Crystal  Symmetry  observed  Functional  Result
BaSnS3  Pnma  BaSnS3 (monoclinic): density 4.14 g/cm³ (experimental)  DFT (PBE)  mass per unit volume 4.63 g/cm^3; formation energy ΔEcp relative to the most competing phases 12 meV/atom; atomisation energy per atom 3.97 eV per atom
C4H2S4  P1, #1  -  HSE06+D3  calculated VBM–CBM gap 1.2 eV
MgCdB2O5  P1  -  r2SCAN meta-GGA  net magnetization 0.0 μB/atom
Ba2NCl  R-3m, #166  -  r2SCAN meta-GGA  formation energy per atom -1.6 eV per atom
TlNiCl3  R-3m, #166  -  r2SCAN+rVV10  formation energy per atom -1.2 eV per atom
ordered Rb0.5Na0.5BO2  P21/m, #11  -  r2SCAN+rVV10  modulus of elasticity in shear 15 GPa; Young modulus 41 GPa
tribromofluoromethane  Pnma, #62  -  r2SCAN+rVV10  formation energy per atom -0.3 eV per atom
CsNbMoO6  Ima2, #46  -  r2SCAN meta-GGA  net magnetization 0.0 μB/atom
Y4Ag4O9  R3m, #160  -  r2SCAN meta-GGA  mass per unit volume 5.93 g/cm^3; formation energy ΔEcp relative to the most competing phases 45 meV/atom; atomisation energy per atom 5.45 eV per atom
CoTeSe  P21/c, #14  -  r2SCAN meta-GGA  mass per unit volume 7.40 g/cm^3; formation energy ΔEcp relative to the most competing phases 8 meV/atom; atomisation energy per atom 3.42 eV per atom; total density of states (TDOS) at EF 0.28 per eV per atom
Rb5NaSe3  Imm2, #44  -  r2SCAN+rVV10  volume per atom 40 Å³ per atom
Na4GeO3  Cc, #9  -  r2SCAN meta-GGA  mass per unit volume 2.93 g/cm^3; formation energy ΔEcp relative to the most competing phases 10 meV/atom; atomisation energy per atom 3.67 eV per atom
Ta4NiSe  P4/nmm, #129  -  r2SCAN+rVV10  calculated VBM–CBM gap 0.0 eV
Na3Cr2Ti3O10  P2/m  -  r2SCAN+U  formation energy per atom -2.7 eV per atom
titanium diarsenide  Pnma, #62  -  the RPA on formation and cohesion (on PBEsol's orbitals)  cohesive energy E_coh from ACFDT-RPA 4.02 eV per atom
Li3Sc3Ni2Ge3  P3m1  -  DFT (PBE)  formation energy per atom -0.5 eV per atom